Computed values

[HSE03] LaCo2Ga5 in Immm, (010) surface, 6.8 Å film: vacuum work function = 4.02 eV